Simulation summary

| formula | space group | method | bulk modulus in HSE06 [GPa] | shear modulus in HSE06 [GPa] | Young's modulus in HSE06 [GPa] |
|---|---|---|---|---|---|
| ScHfVSiO₈ | I4̄m2, No. 119 | HSE06 | 202 | 82 | 216 |